Calculated properties

Crystal, System, Functional, Remark, net Nb GPC at 100 °C [atoms/nm²], net Si GPC at 100 °C [atoms/nm²]
"thermal ALD of NbSi2 on Si-terminated NbSi2(10-12) from Nb(N(CH3)2)5, then SiH4, then H2", "doses: 10 Pa for 2 s then 100 Pa for 10 s then 100 Pa for 10 s, with 5 s purges", a mean-field microkinetic model on rev-vdW-DF2 (worse than guessing on published processes), "this model missed its lab check; growth from the precursor alone may be false; the model has no sink for the precursor's carbon, so any that stays limits growth; saturation is unsure, as dense layers rebuild the surface; no growth of NbSi2, with solid Si3N4 favoured; that may be false, as this functional puts deposition too far uphill; not yet steady", 0.00, 0.00